{"compound": "cubic F6LuY", "space_group": "Fm-3m, #225", "method": "PET-MAD-S 1.6 (machine-learned potential)", "volume [Å³/atom]": 19.9}
{"compound": "TaWMo2S8", "space_group": "Pm", "system": "neutral W-on-Mo antisite (site 2 of 2), 24-atom cell, from the pure elements", "method": "rVV10", "defect formation energy [eV]": 0.21}
{"compound": "tetragonal InSSe2Y4", "space_group": "I4/mmm, #139", "method": "r2SCAN+D3(BJ)", "energy of formation [eV/atom]": -1.79}
{"compound": "delafossite CuInO2", "space_group": "R-3m", "method": "MACE-MPA-0 (machine-learned potential)", "bulk modulus [GPa]": 109}
{"compound": "MgHgSe2", "space_group": "Pmn21", "system": "Sb substituting for Se (next to 1 Hg and 3 Mg), 1 in 16", "method": "GGA-PBEsol", "calculated widest gap near the Fermi level [eV]": 0.250, "calculated gap between filled and empty levels [eV]": 0.000}
{"compound": "triclinic ordered ReSe0.5Te1.5", "space_group": "P-1, #2", "system": "neutral tellurium interstitial, pure-element reservoirs, 36-atom supercell", "method": "rVV10", "defect formation energy [eV]": 2.99}
{"compound": "MnRhPtAl", "space_group": "F-43m", "method": "GGA-PBEsol", "lowest optical phonon at the zone centre (negative if imaginary) [cm⁻¹]": 147.5}
{"compound": "monoclinic ordered Mg0.5Hg0.5Se0.25Te0.75", "space_group": "Pm, #6", "method": "LAK", "hole mass (harmonic mean over directions) [m_e]": 0.320}
{"compound": "Sr2In2Al", "space_group": "C2/m", "system": "neutral H interstitial, 30-atom cell, from the pure elements", "method": "r²SCAN", "defect formation energy [eV]": -0.24}
{"compound": "scrutinyite (O2Pb)", "system": "iron dopant on a lead site, 6.25% Fe doping", "method": "HSE", "remark": "doubtful: the moment doesn't fit the electron count, so bands are partly filled on this k-mesh", "calculated gap between filled and empty levels [eV]": 0.000, "net spin moment of the cell [μB]": 2.25, "largest spin moment on one atom [μB]": 2.080}
{"compound": "monoclinic ordered In0.4Ga0.6P", "space_group": "C2, #5", "method": "PET-MAD-S 1.6 (machine-learned potential)", "bulk modulus [GPa]": 72}
{"compound": "WC-type NTa", "system": "cadmium dopant on a tantalum site, 1 out of 18", "method": "HSE", "density of states within about 0.4 eV of the Fermi level [states/eV per atom]": 0.131}